Simulation summary

Crystal & Space group & Case & Method & Result \\
\hline
BiPbLi2 & #225 & compare: mixture & DFT (PBEsol) & volume V from the PBE functional revised for solids (PBEsol) 22.35 Å³ per atom; E_form at the PBEsol level -0.364 eV per atom \\
Zr2Cu2In & P4/mbm & - & r2SCAN meta-GGA & total magnetic moment per atom 0.0 μB/atom \\
tetragonal barium peroxide & #139 & - & an optimally tuned hybrid with spin-orbit coupling & calculated electronic band gap 5.1 eV \\
HgPO3Br & #4 & - & r2SCAN+rVV10 & V/N 18 Å³ per atom \\